| Compound | Space group | Case | Theory | Remark | Result |
|---|---|---|---|---|---|
| cubic Laves phase YbCo$_{2}$ | - | neutral $\mathrm{Co_{Yb}}$, 24-atom simulation cell | TM | 4f moments left out | N(E) within ~0.4 eV of E$_{F}$ 1.076 states/eV per atom; spin polarization near the Fermi level -67.82 %; net magnetic moment of the simulation cell (spin only) 23.64 μ_B; maximum site-projected spin moment 1.832 μ_B |
| (100) BaIrGe surface | #129 | 6.3 Å thick | DFT-HSE06 | - | N(E) within ~0.2 eV of E$_{F}$ 0.357 states/eV per atom |
| MgHgTe2 | Pmn21 | - | PET-MAD-S 1.6 (machine-learned potential) | - | shear modulus (VRH average) 11.66 GPa; Hill Young's modulus E$_{H}$ 31.68 GPa; Poisson's ratio (Voigt–Reuss–Hill average) 0.358; longitudinal sound velocity v$_{l}$ (polycrystalline) 3.026 km/s; transverse sound velocity v$_{t}$ of the polycrystalline aggregate 1.423 km/s; Θ$_{D}$ (elastic) 146.3 K |
| RbSbS$_{2}$ | #2 | $\mathrm{P_{S}}$ (site 3 of 4), 1/16 substitution | DD-RSH-CAM | doubtful | calculated maximum gap around the Fermi energy 1.670 eV |
| Ca3Y3P3Te2S | Cm | - | DFT-HSE06 | - | avg. distance from Te to its 6 NNs 3.111 Å; avg. distance from S to its 6 NNs 2.995 Å |
| Mg$_{2}$MnI$_{6}$ | #162 | - | rVV10 | - | compression modulus 20 GPa |
| Ag3AsS4 | Pmn21 | Cu substituting for As, 1 in 4 | r2SCAN+D3(BJ) | - | substitution energy E$_{sub}$ 2.0 eV |
| Cs$_{2}$FeNiC$_{6}$N$_{6}$ | #225 | neutral $\mathrm{N_{C}}$, 32-atom simulation cell | DFT-HSE06 | doubtful | calculated maximum gap around the Fermi energy 2.855 eV |
| scheelite CaWO$_{4}$ | - | $\mathrm{Sb_{W}}$, 25% Sb doping | LAK | - | net magnetic moment of the simulation cell (spin only) 1 μ_B; maximum site-projected spin moment 0.224 μ_B |
| (010) TaNiP surface | #62 | 3.6 Å thick | DFT-HSE06 | - | N(E) within ~0.2 eV of E$_{F}$ 0.192 states/eV per atom |
| MgRhSb | #216 | $\mathrm{Ca_{Mg}}$, 1/8 substitution | PET-MAD-S 1.6 (machine-learned potential) | - | substitution energy E$_{sub}$ -0.2 eV |
| (001) MgHf$_{2}$S$_{4}$ surface | #12 | 11.0 Å thick | HSE12s | - | vacuum work function 4.8 eV |